First-principles data

Formula; Case; Functional; Remark; Initial-state O 1s binding-energy shift (relative to its element's mean in the defect-free film) [eV]; Initial-state O 1s binding-energy shift (relative to the same atom without the defect) [eV]
amorphous In-Ga-O with In:Ga = 1:2; "O atom (bonded to 1 In and 2 Ga; 2.96 Å from the defect) at an O vacancy holding two H (charge +2; as one H on metal and a hydroxyl; the missing O was bonded to 2 In and 1 Ga; nearest metals Ga at 1.9 Å, In at 2.3 Å, In at 2.4 Å, In at 3.4 Å and Ga at 3.5 Å)"; r²SCAN; "not checked against measurements; a learned potential made the glass; includes a lasting rearrangement of the glass; without the cell's charged background, about 0.2 eV higher per unit of positive charge; with the core hole its sign may differ"; 0.35; 0.15
amorphous oxide with a metal composition of In:Ga:Zn = 4:1:1; "O atom (of a hydroxyl; neighbours Ga at 1.98 Å (which has 4 O), Zn at 2.05 Å (4 O), In at 2.23 Å (6 O); H at 1.023 Å; 1.02 Å from the defect) at interstitial H (charge +1; as a hydroxyl; nearest metals Zn at 2.4 Å, Ga at 2.5 Å, In at 2.6 Å, In at 2.8 Å and In at 2.9 Å)"; r²SCAN; "not checked against measurements; a learned potential made the glass; without the cell's charged background, about 0.2 eV higher per unit of positive charge; with the core hole its sign may differ"; 1.55; 1.21
amorphous In-Zn-O with In:Zn = 1:1; "O atom (bonded to 1 In and 3 Zn; 3.12 Å from the defect) at an O vacancy holding one H (charge +1; as H on metal; the missing O was bonded to 1 In and 2 Zn; nearest metals Zn at 1.8 Å, Zn at 1.9 Å, In at 2.4 Å, In at 3.4 Å and Zn at 3.5 Å)"; r²SCAN; "not checked against measurements; a learned potential made the glass; without the cell's charged background, about 0.2 eV higher per unit of positive charge; with the core hole its sign may differ"; -0.27; 0.09
amorphous oxide with a metal composition of In:Ga:Zn = 5:1:3; "O atom (bonded to 3 In and 1 Zn; 3.22 Å from the defect) at interstitial H (charge -1; as a hydroxyl; nearest metals In at 2.5 Å, In at 2.6 Å, In at 2.6 Å, Ga at 2.7 Å and Zn at 3.0 Å)"; r²SCAN; "not checked against measurements; a learned potential made the glass; it may ionize in a larger cell; metals trap two of the electrons, and in HSE06 such forms are almost never as stable as charge +1; without the cell's charged background, about 0.2 eV higher per unit of positive charge; with the core hole its sign may differ"; 0.11; -0.17
amorphous oxide with a metal composition of In:Ga:Zn = 10:1:1; "O atom (bonded to 4 In; 3.72 Å from the defect) at interstitial H (charge -1; as H on metal; nearest metals Ga at 1.6 Å, In at 2.9 Å, In at 3.1 Å, Zn at 3.2 Å and In at 3.3 Å)"; r²SCAN; "not checked against measurements; a learned potential made the glass; the structure isn't a minimum in HSE06; usually not the lowest form at this charge; without the cell's charged background, about 0.2 eV higher per unit of positive charge; with the core hole its sign may differ"; 0.21; 0.07
amorphous Ga-Zn oxide (Ga:Zn = 5:1); "O atom (bonded to 1 Ga and 2 Zn; 3.90 Å from the defect) at interstitial H (charge +1; as a hydroxyl; nearest metals Ga at 2.3 Å, Ga at 2.5 Å, Zn at 2.6 Å, Ga at 2.6 Å and Zn at 3.1 Å)"; r²SCAN; "not checked against measurements; a learned potential made the glass; without the cell's charged background, about 0.2 eV higher per unit of positive charge; with the core hole its sign may differ"; -0.13; 0.27
amorphous Ga-Zn-O with Ga:Zn = 2:1; "O atom (neighbours Ga at 1.89 Å (which has 4 O), Ga at 1.95 Å (5 O), Zn at 2.08 Å (4 O), Ga at 2.09 Å (4 O); 3.67 Å from the defect) at an O vacancy holding two H (charge 0; as two H on metals; the missing O was bonded to 2 Ga and 2 Zn; nearest metals Zn at 1.7 Å, Ga at 2.0 Å, Ga at 2.2 Å, Zn at 2.4 Å and Zn at 3.5 Å)"; r²SCAN; "not checked against measurements; a learned potential made the glass; with the core hole its sign may differ"; 0.40; 0.54
amorphous In-Zn-O with In:Zn = 2:1; "O atom (bonded to 2 In and 2 Zn; 3.64 Å from the defect) at interstitial H (charge -1; as H on metal; nearest metals In at 1.9 Å, In at 2.0 Å, Zn at 2.5 Å, Zn at 2.8 Å and In at 3.0 Å)"; r²SCAN; "not checked against measurements; a learned potential made the glass; usually not the lowest form at this charge; without the cell's charged background, about 0.2 eV higher per unit of positive charge; with the core hole its sign may differ"; 0.07; 0.00
amorphous oxide with a metal composition of In:Ga:Zn = 1:3:2; "O atom (bonded to 1 In, 1 Ga and 2 Zn; 2.83 Å from the defect) at an O vacancy (charge 0; the missing O was bonded to 2 Ga and 1 Zn; nearest metals Ga at 1.5 Å, Ga at 1.5 Å, Zn at 2.0 Å, Ga at 2.9 Å and Zn at 3.5 Å)"; r²SCAN; "not checked against measurements; a learned potential made the glass; with the core hole its sign may differ"; 0.23; 0.10
amorphous oxide with a metal composition of In:Ga:Zn = 2:3:1; "O atom (bonded to 1 In and 2 Ga; 3.86 Å from the defect) at interstitial H (charge +1; as a hydroxyl; nearest metals Zn at 2.3 Å, Zn at 2.4 Å, Ga at 2.4 Å, Ga at 2.5 Å and In at 3.0 Å)"; r²SCAN; "not checked against measurements; a learned potential made the glass; without the cell's charged background, about 0.2 eV higher per unit of positive charge; with the core hole its sign may differ"; -0.07; -0.35
amorphous Ga-Zn oxide (Ga:Zn = 1:5); "O atom (bonded to 4 Zn; 3.67 Å from the defect) at an O vacancy (charge +2; the missing O was bonded to 1 Ga and 2 Zn; nearest metals Ga at 1.8 Å, Zn at 2.1 Å, Zn at 2.5 Å, Zn at 3.2 Å and Zn at 3.6 Å)"; r²SCAN; "not checked against measurements; a learned potential made the glass; without the cell's charged background, about 0.2 eV higher per unit of positive charge; with the core hole its sign may differ"; -0.01; 0.05
amorphous InGaZnO4 quenched at 3 K/ps; "O atom (bonded to 2 In, 1 Ga and 1 Zn; to 1 In, 1 Ga and 1 Zn without the defect; 3.91 Å from the defect) at an O vacancy holding one H (charge -1; as H on metal; the missing O was bonded to 2 In and 1 Zn; nearest metals In at 1.8 Å, In at 1.9 Å, Zn at 2.2 Å, Ga at 3.3 Å and Zn at 3.5 Å)"; r²SCAN; "not checked against measurements; a learned potential made the glass; it may ionize in a larger cell; metals trap two of the electrons, and in HSE06 such forms are almost never as stable as charge +1; without the cell's charged background, about 0.2 eV higher per unit of positive charge; with the core hole its sign may differ"; 0.28; -0.14